DFT results

| compound | symmetry | method | bulk modulus [GPa] |
|---|---|---|---|
| LaY3Au2 | Pmc21, #26 | r²SCAN | 61 |
| MnNi12Sn3 | P4/mmm, #123 | r²SCAN | 184 |
| Sr2Y2Ge2O | I4/mmm, #139 | r²SCAN | 60 |
| ScIr2Si | Cmcm, #63 | r²SCAN | 217 |